Computed values

Experimentally, unstrained Ca (Fm-3m) has a resistivity of 3.6 μΩ cm (273 K) and a resistivity of 3.45 μΩ cm (given as electrical conductivity). Calculations on fcc Ca in Fm-3m (+3% uniaxial strain along [111], other dimensions held) with GGA-PBEsol yield a phonon-limited in-plane resistivity ρab at room temperature of 9.682 μΩ cm, a c-axis ρe-ph at room temperature of 9.246 μΩ cm, a dimensionless electron–phonon coupling λel-ph of 0.152 and an electron mean free path at room temperature of 15.48 nm.

With r2SCAN meta-GGA, we obtain for InRbF₂Cl₂ in No. 123 an E_form of -2.34 eV/atom.

Calculations on Fe₂RuIrSr₂Si₄ in No. 21 with GGA-PBEsol yield a transverse wave speed cT in a polycrystalline solid of 3.183 km/s and a Debye temperature from elastic wave velocities of 407.9 K.

With r2SCAN meta-GGA, we obtain for PbSnSi in No. 156 (in the unit cell of SnGeSi) an average DOS within approximately ±0.2 eV of the Fermi level of 0.159 states/eV per atom.

Calculations on AuRbSeS in No. 26 with r2SCAN meta-GGA yield a cell volume per atom of 28.4 A^3/atom.

Calculations on InTl₂Sc₃Te₆ in No. 12 with r2SCAN meta-GGA yield a maximum zone-centre vibrational frequency of the computational cell of 233.4 cm^-1 and a ΔH_mix relative to ScInTe₂ (R3̄m) and ScTlTe₂ (R3̄m) of 0.840 meV atom⁻¹.

Calculations on BeO₂ in No. 205 (+1% biaxial strain parallel to (001)) with r2SCAN+D3(BJ)-ATM yield a lowest zone-center optical phonon frequency (negative if imaginary) of 306.1 cm^-1, a mean clamped-ion dielectric constant of 3.519 and a static refractive index n(0) averaged over directions of 1.876.

Calculations on NiCaSi₂ in No. 194 with GGA-PBEsol yield a stiffness matrix element C33 of 105.6 GPa, a stiffness matrix element C44 of 56.96 GPa, a ν_VRH of 0.240, a polycrystalline P-wave velocity of 6.559 km/s, a transverse wave speed cT in a polycrystalline solid of 3.837 km/s and a Debye temperature from elastic wave velocities of 494.3 K.

With TM, we obtain for Zn₂AgZr₃ in No. 123 (remark: doubtful: the cells may differ in a second way, such as a distortion that only some of them made, so their differences needn't come from the stated change) an average DOS within approximately ±0.4 eV of the Fermi level of 0.897 states/eV per atom.

With PET-OMAD-S (machine-learned potential), we obtain for InPt₂Sc in No. 123 a bulk modulus B of 143 GPa.

With r2SCAN+SOC, we obtain for AlWNb in No. 107 a calculated VBM–CBM gap of 0.00 eV.

With HSE06 hybrid DFT, we obtain for PbRb₂O₃ in No. 36 (in the unit cell of Cs₂PbO₃) a calculated VBM–CBM gap of 2.53 eV.

With HSE06 hybrid DFT, we obtain for Au2Sb in Fm-3m an average DOS within approximately ±0.2 eV of the Fermi level of 0.307 states/eV per atom and an average electron speed at the Fermi level of 10.76 10⁵ m/s.

With HSE06 hybrid DFT, we obtain for Al₅P₃AsSb in No. 160 a calculated Eg^dir of 1.463 eV.

Calculations on Cd₄MgSe₂Te₃ in No. 119 with r2SCAN meta-GGA yield an E_form of -0.77 eV/atom.

With RS-DDH, we obtain for Cd₅S₄Se in No. 44 a calculated VBM–CBM gap of 2.04 eV.